{"formula": "quaternary Heusler CrFeCoGe", "sg": "F-43m", "case": "(110)-oriented surface, film 6.0 angstroms in thickness", "xc": "SevenNet-0 (machine-learned potential)", "surface formation energy [J/m²]": 1.75}
{"formula": "Sc5S2", "sg": "C2/c", "case": "(110) surface, 11.0 Å film", "xc": "vdW-DF3-opt2", "remark": "doubtful: it includes the strain energy of another functional's geometry", "surface formation energy [J/m²]": 1.45}
{"formula": "hexagonal Hf3PtCu2Zn3 intermetallic", "sg": "P-62m", "case": "(10-10)-oriented surface, film 11.8 angstroms in thickness", "xc": "GAM", "remark": "doubtful: it includes the strain energy of another functional's geometry", "surface formation energy [J/m²]": 2.24}
{"formula": "CaCuSb", "sg": "P63/mmc", "case": "(11-20) surface, 6.6 Å film", "xc": "GAM", "surface formation energy [J/m²]": 0.67}
{"formula": "tetragonal Sr2Ca2Mg intermetallic", "sg": "I4/mmm", "case": "(100)-oriented surface, film 8.3 angstroms in thickness", "xc": "PET-OMAD-S (machine-learned potential)", "surface formation energy [J/m²]": 0.46}
{"formula": "tetragonal Mg2Pd intermetallic", "sg": "I4/mcm", "case": "(100)-oriented surface, film 9.5 angstroms in thickness", "xc": "HSE", "remark": "doubtful: it includes the strain energy of another functional's geometry", "surface formation energy [J/m²]": 1.23}
{"formula": "InSb-IV", "sg": "Cmcm", "case": "(110) surface, 4.3 Å film", "xc": "LDA", "remark": "doubtful: it includes the strain energy of another functional's geometry", "surface formation energy [J/m²]": 0.57}
{"formula": "tetragonal Pd4In3Al intermetallic", "sg": "P4/mmm", "case": "(110)-oriented surface, film 11.1 angstroms in thickness", "xc": "SevenNet-0 (machine-learned potential)", "surface formation energy [J/m²]": 0.67}
{"formula": "Ti2CrCo", "sg": "P4/mmm", "case": "(110) surface, 4.2 Å film", "xc": "MACE-MPA-0 (machine-learned potential)", "surface formation energy [J/m²]": 1.87}
{"formula": "Si2CGe", "sg": "Cm", "case": "(010) surface, 10.0 Å film", "xc": "PET-MAD-S 1.6 (machine-learned potential)", "surface formation energy [J/m²]": 1.24}
{"formula": "tetragonal Ca1 Ge2 Ni1 Si1", "sg": "I4mm", "case": "(100)-oriented surface, film 4.2 angstroms in thickness", "xc": "LDA", "remark": "doubtful: it includes the strain energy of another functional's geometry", "surface formation energy [J/m²]": 1.13}
{"formula": "tetragonal potassium lithium scandium chloride (K2LiScCl6)", "sg": "I4/m", "case": "(100)-oriented surface, film 6.9 angstroms in thickness", "xc": "HSE", "surface formation energy [J/m²]": 0.19}
{"formula": "trigonal Mo2Ru3Ni intermetallic", "sg": "P3m1", "case": "(11-20)-oriented surface, film 8.1 angstroms in thickness", "xc": "HSE12s", "remark": "doubtful: it includes the strain energy of another functional's geometry", "surface formation energy [J/m²]": 2.84}
{"formula": "LuAgTe2", "sg": "P-421m", "case": "(100) surface, 3.4 Å film", "xc": "WC", "remark": "doubtful: it includes the strain energy of another functional's geometry", "surface formation energy [J/m²]": 0.68}
{"formula": "Sc4InGaN2", "sg": "P-6m2", "case": "(11-20) surface, 6.4 Å film", "xc": "r²SCAN", "surface formation energy [J/m²]": 1.48}
{"formula": "CdZnGe2O6", "sg": "C2/c", "case": "(001) surface, 10.6 Å film", "xc": "r²SCAN", "surface formation energy [J/m²]": 1.08}
{"formula": "monoclinic Ag2Al intermetallic", "sg": "Cm", "case": "(010)-oriented surface, film 8.7 angstroms in thickness", "xc": "LDA", "remark": "doubtful: it includes the strain energy of another functional's geometry", "surface formation energy [J/m²]": 1.42}
{"formula": "Cs3AuO", "sg": "P63/mmc", "case": "(10-10) surface, 20.1 Å film", "xc": "MACE-MPA-0 (machine-learned potential)", "surface formation energy [J/m²]": 0.07}
{"formula": "NbRu3Ge2", "sg": "P4/mmm", "case": "(101) surface, 8.6 Å film", "xc": "HSE", "remark": "doubtful: it includes the strain energy of another functional's geometry", "surface formation energy [J/m²]": 2.07}
{"formula": "orthorhombic magnesium zinc sulfide (MgZnS2)", "sg": "Pmn21", "case": "(100)-oriented surface, film 11.7 angstroms in thickness", "xc": "PET-OMAD-S (machine-learned potential)", "surface formation energy [J/m²]": 0.48}
{"formula": "monoclinic Cs1 Se3 Te1", "sg": "P21/c", "case": "(001)-oriented surface, film 6.5 angstroms in thickness", "xc": "HSE", "surface formation energy [J/m²]": 0.16}
{"formula": "rhombohedral zinc indium oxide (Zn2In2O5)", "sg": "R3m", "case": "(11-20)-oriented surface, film 5.2 angstroms in thickness", "xc": "r²SCAN+D3(BJ)-ATM", "surface formation energy [J/m²]": 1.21}
{"formula": "HfZr2Cr2N5", "sg": "C2/m", "case": "(001) surface, 9.8 Å film", "xc": "GGA-PBEsol", "surface formation energy [J/m²]": 1.79}
{"formula": "rhombohedral aluminum niobium carbide (AlNbC2)", "sg": "R-3m", "case": "(11-20)-oriented surface, film 4.7 angstroms in thickness", "xc": "r²SCAN", "surface formation energy [J/m²]": 3.03}
{"formula": "tetragonal V3PdCu intermetallic", "sg": "I4mm", "case": "(110)-oriented surface, film 4.2 angstroms in thickness", "xc": "r²SCAN", "surface formation energy [J/m²]": 2.20}
{"formula": "triclinic AgCu3In intermetallic", "sg": "P-1", "case": "(001)-oriented surface, film 18.2 angstroms in thickness", "xc": "PET-OMat-S (machine-learned potential)", "surface formation energy [J/m²]": 0.85}
{"formula": "Hf2TlC", "sg": "P63/mmc", "case": "(10-10) surface, 5.7 Å film", "xc": "GGA-PBEsol", "surface formation energy [J/m²]": 2.27}
{"formula": "hexagonal cesium magnesium bromide (CsMgBr3)", "sg": "P63/mmc", "case": "(10-10)-oriented surface, film 6.5 angstroms in thickness", "xc": "GGA-PBEsol", "surface formation energy [J/m²]": 0.09}
{"formula": "monoclinic As1 Ba2 Ge1 N1", "sg": "P21/m", "case": "(010)-oriented surface, film 10.4 angstroms in thickness", "xc": "r²SCAN", "surface formation energy [J/m²]": 0.45}
{"formula": "tetragonal PdGaAl intermetallic", "sg": "I4mm", "case": "(100)-oriented surface, film 6.7 angstroms in thickness", "xc": "HISS", "remark": "doubtful: it includes the strain energy of another functional's geometry", "surface formation energy [J/m²]": 1.22}
{"formula": "hexagonal C2 Sb1 Si1 Ti4", "sg": "P-6m2", "case": "(11-20)-oriented surface, film 4.7 angstroms in thickness", "xc": "vdW-DF", "remark": "doubtful: it includes the strain energy of another functional's geometry", "surface formation energy [J/m²]": 1.84}
{"formula": "orthorhombic MoPtPd intermetallic", "sg": "Imm2", "case": "(010)-oriented surface, film 9.8 angstroms in thickness", "xc": "HISS", "remark": "doubtful: it includes the strain energy of another functional's geometry", "surface formation energy [J/m²]": 2.90}